Au7In2Bi in Cmmm was studied in HSE06 hybrid DFT, where its calculated band-gap energy (incl. SOC) equals 0.00 eV.
Within r2SCAN meta-GGA, WMnFeGa in F-43m is found to have a calculated band-gap energy (incl. SOC) of 0.00 eV.
Within HSE06 hybrid DFT, AuAsTe4 in C2/m is found to have a calculated band-gap energy (incl. SOC) of 0.00 eV.
Within HSE06 hybrid DFT, Cu2InTe2S in Cc is found to have a calculated band-gap energy (incl. SOC) of 0.00 eV.
La3Ir2Ga9 in Immm was studied in r2SCAN meta-GGA, where its calculated band-gap energy (incl. SOC) equals 0.00 eV.
Within r2SCAN meta-GGA, Ta5VRu6 in Immm is found to have a calculated band-gap energy (incl. SOC) of 0.00 eV.
Pt2SnSb in Pmma was studied in r2SCAN meta-GGA, where its calculated band-gap energy (incl. SOC) equals 0.00 eV.
MoFeNiIr in I-4m2 was studied in r2SCAN meta-GGA, where its calculated band-gap energy (incl. SOC) equals 0.00 eV.
Within r2SCAN meta-GGA, Au4In in P21/c is found to have a calculated band-gap energy (incl. SOC) of 0.00 eV.
Within r2SCAN meta-GGA, Ba3Pt2In9 in Immm is found to have a calculated band-gap energy (incl. SOC) of 0.00 eV.
LaAcCuS4 in P21/m was studied in HSE06 hybrid DFT, where its calculated band-gap energy (incl. SOC) equals 0.00 eV.
Within r²SCAN+rVV10, Sb3O2S3 in I4/mmm is found to have a calculated band-gap energy (incl. SOC) of 0.00 eV.
Within r2SCAN meta-GGA, Sc2InSn2 in P4/mbm is found to have a calculated band-gap energy (incl. SOC) of 0.00 eV.
Within r2SCAN meta-GGA, TbIrSi in Pnma (remark: 4f levels left out) is found to have a calculated band-gap energy (incl. SOC) of 0.00 eV.
La4IrPd in C2/c was studied in r2SCAN meta-GGA, where its calculated band-gap energy (incl. SOC) equals 0.00 eV.
Within r2SCAN meta-GGA, MnAg4Au3 in C2/m is found to have a calculated band-gap energy (incl. SOC) of 0.00 eV.
Sc4Ir7Ga6 in Im-3m was studied in r2SCAN meta-GGA, where its calculated band-gap energy (incl. SOC) equals 0.00 eV.
La8SnSb5 in I-4 was studied in r²SCAN+rVV10, where its calculated band-gap energy (incl. SOC) equals 0.00 eV.
ScRuSb2 in P4/nmm was studied in r2SCAN meta-GGA, where its calculated band-gap energy (incl. SOC) equals 0.00 eV.
When YTe (Fm-3m) is measured, the band gap is 0 eV (a metal, no gap). YTe in P63/mmc was studied in HSE06 hybrid DFT, where its calculated band-gap energy (incl. SOC) equals 0.00 eV.
Ca2Au in Pnma was studied in r2SCAN meta-GGA, where its calculated band-gap energy (incl. SOC) equals 0.00 eV.
Within r2SCAN meta-GGA, NpGa3 in Pm-3m is found to have a calculated band-gap energy (incl. SOC) of 0.00 eV.
Y3Ga2Sn3 in Cmcm was studied in r2SCAN meta-GGA, where its calculated band-gap energy (incl. SOC) equals 0.00 eV.
LaHf2Rh2 in I4/mmm was studied in r2SCAN meta-GGA, where its calculated band-gap energy (incl. SOC) equals 0.00 eV.
Ba2GaSn2 in Amm2 was studied in r2SCAN meta-GGA, where its calculated band-gap energy (incl. SOC) equals 0.00 eV.
K4CoIr3S8 in R-3m was studied in HSE06 hybrid DFT, where its calculated band-gap energy (incl. SOC) equals 1.88 eV.
Within HSE06 hybrid DFT, Ba4Bi3InO12 in Im-3m is found to have a calculated band-gap energy (incl. SOC) of 0.00 eV.
Ti5B2Te in I4/mcm was studied in r2SCAN meta-GGA, where its calculated band-gap energy (incl. SOC) equals 0.00 eV.
Within HSE06 hybrid DFT, IrSb2O6 in P42/mnm is found to have a calculated band-gap energy (incl. SOC) of 0.00 eV.
Rb3Tl2S4 in C2/c was studied in r²SCAN+rVV10, where its calculated band-gap energy (incl. SOC) equals 0.00 eV.
Within r2SCAN meta-GGA, Sr4AgSn3 in Pmm2 is found to have a calculated band-gap energy (incl. SOC) of 0.00 eV.
Ta3CoB7 in Cmcm was studied in r2SCAN meta-GGA, where its calculated band-gap energy (incl. SOC) equals 0.00 eV.